First-principles data

At the LAK on r2SCAN geometries level, a Zn atom (neighbours O at 2.00, 2.02, 2.12 and 2.39 Å; H at 1.62 Å; nearest metal Zn at 2.81 Å; 1.62 Å from the defect) at an O vacancy holding two H (charge 0; as two H on metals; the missing O was bonded to 1 In and 3 Zn; nearest metals Zn at 2.1 Å, Zn at 2.1 Å, Zn at 2.3 Å, In at 2.3 Å and Zn at 3.2 Å) in non-crystalline In-Zn oxide of metal composition In:Zn = 1:3 (remark: such values missed their lab check; a learned potential made the glass) shows a C_Q (e²qQ/h) of ⁶⁷Zn of -17.2 MHz and an asymmetry parameter of the nuclear quadrupole interaction of 0.53.
According to transition-state theory on r2SCAN+rVV10, HfCl4 adsorbed on hydroxylated monoclinic HfO2(-111), with 2.3 terminal OH and 2.3 bridging OH per nm² (1.31 nm² cell, gas at 10 Pa) (remark: not checked against measurements) has a log10 θeq of the intact molecule at 250 °C, neglecting reactions of 0.0.
At the rev-vdW-DF2 on r2SCAN+rVV10 geometries level, one NH3 molecule in densified vitreous SiO2 (diffusion bottleneck of a single cell, in an Si11O11 ring, centered 2.13 Å from the closest atom of the guest-free glass, closest contact d(H–O) = 1.93 Å) (remark: not checked against measurements; the glass is a bond-switching model; a lower path may be missing) shows a percolation barrier for permeation through the glass, measured from the free gas of 0.92 eV and a diffusion barrier (highest point on the lowest-barrier path through the glass, relative to the lowest-energy site) of 1.38 eV.
According to harmonic transition-state theory on r2SCAN+rVV10//rev-vdW-DF2, the bond scission of adsorbed COOH that gives CO2* and H* on molybdenum (321) (remark: the same calculation in rev-vdW-DF2 missed its lab check on barriers) has a log10 kf(200 °C) in s⁻¹ of 7.5, a log10 kf(300 °C) in s⁻¹ of 8.4, a log10 kf(400 °C) in s⁻¹ of 9.0 and a log₁₀(k_−1/s⁻¹), reverse step, per site with θ = 1 for each reacting adsorbate, T = 300 °C of -4.1.
According to r2SCAN ΔSCF on r2SCAN+rVV10 geometries, an O atom (bonded to Mo, and to Zn of the surface) of intact adsorbed MoO2Cl2 on hydroxylated wurtzite ZnO(0001), with 5.6 bridging OH per nm² (coverage 0.92 per nm²) (remark: its lab check passed, but had no case like this; the slab has an unscreened polarization field; partly dissociated, with a bond stretched by over 18%; the slab's own field lowers the top's lines by roughly 0.2 eV against the substrate's; a bond of the surface opens) has an O 1s core ionization energy (relative to the vacuum level of the surface with no adsorbate, calibrated using one experimental peak) of 533.91 eV, an O 1s core-level shift with respect to the substrate line of 0.63 eV and an initial-state component of the O 1s binding energy shift with respect to the substrate line of 0.69 eV.
At the transition-state theory with Eckart tunneling on PBE0-D3(BJ)//ωB97X-D3(BJ) level, the gas-phase addition MoO2(acac)2 + NH3 → MoO(acac)2(NH2)(OH) (acac: acetylacetonate) (remark: not checked against measurements; may be far slower at low pressure) shows a log10 k at 100 °C (high-pressure limit, k in cm³ molecule⁻¹ s⁻¹) of -32.0, a log10 k at 200 °C (high-pressure limit, k in cm³ molecule⁻¹ s⁻¹) of -28.4, a log10 k at 300 °C (high-pressure limit, k in cm³ molecule⁻¹ s⁻¹) of -25.9 and a log10 k at 400 °C (high-pressure limit, k in cm³ molecule⁻¹ s⁻¹) of -24.1.
At the rev-vdW-DF2 level, a 4-atom Ir cluster on β-Si3N4(10-10) with 4.5 NH2 and 4.5 NH per nm² (lowest form found, unreacted with the surface) (remark: the same calculation in r2SCAN+rVV10 missed its lab check; an atom lies within the surface; may include a change of the surface itself; rests on an intact structure that is metastable against reacting with the surface) shows a per-atom dissociation energy of the supported cluster into isolated adatoms of 2.06 eV.
According to ωB97M-V//ωB97X-D3(BJ), gaseous Ir(acac)2 (name: bis(acetylacetonato)iridium) has an E(cation, optimized) − E(cation, neutral geometry) of -0.11 eV and an anion energy change on optimisation from the neutral molecule's geometry of -0.06 eV.
At the r²SCAN level, an O atom (bonded to 2 Ga and 1 Zn; 3.38 Å from the defect) at an O vacancy holding one H (charge +1; as H on metal; the missing O was bonded to 1 Ga and 3 Zn; nearest metals Ga at 1.9 Å, Zn at 2.1 Å, Zn at 2.7 Å, Zn at 3.3 Å and Zn at 3.4 Å) in a-InGaZnO4 at a low density of 5.53 g/cm³ (remark: such values missed their lab check; a learned potential made the glass) shows a ¹⁷O C_Q of 5.36 MHz and an asymmetry parameter of the nuclear quadrupole interaction of 0.16.
According to B2GP-PLYP-D3(BJ)//ωB97X-D3(BJ), the gas-phase dissociative electron attachment e⁻ + RuOI → RuO + I⁻ (remark: not checked against measurements; a ground state's spin is unsure) has a thermochemical threshold at 0 K of -0.34 eV.
According to rev-vdW-DF2, the reaction Al(CH3)2BrCl* → Al(CH3)BrCl* + CH3* on Al-terminated Al3Ti(110) (remark: this method puts whole depositions too far uphill) has a reaction energy with each species adsorbed separately of -0.32 eV.
According to transition-state theory on rev-vdW-DF2//r2SCAN+rVV10, the reaction Hf(MeCp)2Me(OMe) → C14H19HfO* + H* (by C-H scission; Hf(MeCp)2Me(OMe) = methoxo(methyl)bis(methylcyclopentadienyl)hafnium) on clean W(110) surface (surface cell area 1.13 nm², p = 10 Pa) (remark: this method missed its lab check on sticking probabilities; crowded by its periodic images; the adsorbed molecule has a nearly broken bond; with estimated vibrations) has a log10(net TOF / s⁻¹) at 150 °C, without competing reactions of 4.1, a log10(net TOF / s⁻¹) at 250 °C, without competing reactions of 4.1, a log10(net TOF / s⁻¹) at 350 °C, without competing reactions of 4.0 and a log10(net TOF / s⁻¹) at 450 °C, without competing reactions of 4.0.
At the r2SCAN+rVV10 level, MoO2Cl2 adsorbed on a full inhibitor layer of bis(dimethylamino)dimethylsilane (bound by SiMe2(NMe2)2 + H* → SiC4H12N* + C2H7N; 2.3 per nm²), less one molecule per cell, on hydroxylated monoclinic ZrO2(-111), with 4.5 bridging OH per nm² (1.33 nm² cell) (remark: not checked against measurements) shows a molecular adsorption energy (negative if bound) of -2.82 eV.
At the HSE06 on r2SCAN geometries level, a Ga atom (bonded to 5 O; 3.41 Å from the defect) at an O vacancy holding one H (charge -1; as H on metal; the missing O was bonded to 3 Ga; nearest metals Ga at 1.6 Å, In at 1.8 Å, Ga at 2.1 Å, Ga at 3.1 Å and Ga at 3.4 Å) in non-crystalline In-Ga oxide of metal composition In:Ga = 1:5 (remark: such values missed their lab check; a learned potential made the glass; metals trap two of the electrons, and in HSE06 such forms are almost never as stable as charge +1) shows a ⁷¹Ga C_Q of 12.8 MHz.
At the TASK on r2SCAN geometries level, 3C-SiC (F-43m) with P on 0.926% of the C sites (4.5×10²⁰ cm⁻³) (periodic array of neutral dopants, at the undoped r2SCAN lattice, no spin-orbit coupling) (remark: the same calculation in HSE06 missed its lab check) shows an electron optical mass (pristine host, rigid-band model, same carrier concentration) of 0.308 mₑ and an unscreened free-carrier plasma energy from rigid filling of the undoped host's conduction bands to the same electron concentration of 1.42 eV.
According to ωB97M(2)//PBE0-D3(BJ), the gas-phase reaction B(NiPr2)3 → B(NiPr2)2 + NiPr2 (remark: not checked against measurements) has a bond dissociation enthalpy (BDE) at 298 K of 400.6 kJ/mol.